Simulation summary

Task: estimate the PBEsol result for lead incorporated on the titanium sublattice (next to 6 N) in Al2Ti5CN2 (R-3m) (substitution level 1/20).
Answer: density of states within about 0.4 eV of the Fermi level 0.447 states/eV per atom

Task: estimate the r²SCAN result for Mo5V6Ti (Cmmm).
Answer: volume 14.4 Å³/atom

Q: What does r²SCAN give for the (100) surface of Li2SrGeS4 (I-42m) (13.0 Å film) (remark: doubtful: it includes the strain energy of another functional's geometry)?
A: The surface energy is 0.49 J/m2.

Q: What does HSE06 give for the (100) surface plane of In8Au3Pd2 (Cmmm) (slab thickness = 9.2 Å)?
A: The calculated band gap is 0.00 eV.

Task: estimate the optB86b-vdW result for the (10-10) surface plane of Cu3Ti (P6_3/mmc) (slab thickness = 9.2 Å).
Answer: density of states within about 0.2 eV of the Fermi level 0.731 states/eV per atom

Q: What does HISS give for the (11-20) surface plane of TiSrO3 (R-3) (slab thickness = 5.4 Å)?
A: The electron affinity is 1.40 eV.
In experiments on TiSrO3 (Pm-3m), the electron affinity is 3.9 eV.

Q: What does HSE06 give for the (100) surface plane of Ga2Zn2Y (P4/nmm) (slab thickness = 6.1 Å) (remark: doubtful: it includes the strain energy of another functional's geometry)?
A: The surface energy is 1.20 J/m2.

Task: estimate the r²SCAN result for MnV2Ti2 (I4/mmm).
Answer: lattice constant a 3.047 Å, lattice constant c 15.11 Å, density 5.979 g/cm³, mean distance to the nearest neighbour 2.522 Å and shortest distance between two atoms 2.438 Å

Task: estimate the HSE12 result for a neutral oxygen interstitial in Ga2MoNb2 (P4/mbm) (30-site supercell).
Answer: density of states within about 0.4 eV of the Fermi level 0.283 states/eV per atom

Q: What does PBEsol give for a (10-10)-oriented film of RhNaRb2Br6 (roughly 13 angstroms thick, using the ordered phase's crystallographic axes)?
A: The electron affinity is 3.63 eV.

Q: What does HSE06 give for the (10-10) surface plane of Al3PtNb2 (P6_3/mmc) (slab thickness = 4.5 Å) (remark: doubtful: it includes the strain energy of another functional's geometry)?
A: The surface energy is 2.19 J/m2.

Task: estimate the PBEsol result for TiMoGe4 (F222).
Answer: volume 15.2 Å³/atom

Q: What does HSE06 give for Pd4ScLa2Sb3 (P-4m2)?
A: The formation energy is -1.18 eV/atom.

Q: What does HSE12s give for the (11-20) surface plane of Cu2MgBa (R-3m) (slab thickness = 4.5 Å) (remark: doubtful: it includes the strain energy of another functional's geometry)?
A: The surface energy is 0.60 J/m2.

Task: estimate the r²SCAN+SOC result for PdLaGeN (P4/nmm).
Answer: volume 17.6 Å³/atom

Task: estimate the PBEsol result for the (0001) surface plane of BiYO3 (R-3) (slab thickness = 14.8 Å).
Answer: electron affinity 3.90 eV

Task: estimate the r²SCAN result for the (110) surface plane of Cu4Au5Ge (P4/mmm) (slab thickness = 4.4 Å).
Answer: mean distance to the nearest neighbour 2.586 Å, distance between the film's outermost nuclei 2.836 Å and shortest distance between two atoms 2.557 Å

Task: estimate the WC result for SnMg2O4 (Pbam).
Answer: calculated band gap 2.94 eV

Task: estimate the HSE06 result for PbThI6 (P-31c).
Answer: calculated widest gap near the Fermi level 3.029 eV and calculated gap between filled and empty levels 3.029 eV

Task: estimate the TM result for the (010) surface of K2LiInAs2 (Cmce) (7.8 Å film) (remark: doubtful: it includes the strain energy of another functional's geometry).
Answer: surface energy 0.19 J/m2

Q: What does r²SCAN+rVV10 give for aluminum incorporated on the iron sublattice (site 1 of 3) in Ni11PdPtFe3 (Pmm2) (substitution level 1/6)?
A: The density of states within about 0.4 eV of the Fermi level is 0.786 states/eV per atom, the spin polarisation near the Fermi level is -62.33 %, the net spin moment of the cell is 32.06 μB and the largest spin moment on one atom is 3.260 μB.

Q: What does rev-vdW-DF2 give for Sn4SeS3 (Cm)?
A: The density is 5.396 g/cm³, the mean distance to the nearest neighbour is 2.662 Å, the lattice constant a is 8.441 Å, the lattice constant b is 8.236 Å, the lattice constant c is 6.220 Å and the β of the conventional cell is 112.3 °.

Q: What does MACE-MPA-0 (machine-learned potential) give for cadmium incorporated on the gallium sublattice in GaZn2CaSi (I-4m2) (substitution level 1/5)?
A: The substitution energy is 0.44 eV.

Q: What does r²SCAN give for Mg2Sc3Cu (P4/mmm)?
A: The lattice constant a is 3.262 Å and the lattice constant c is 12.06 Å.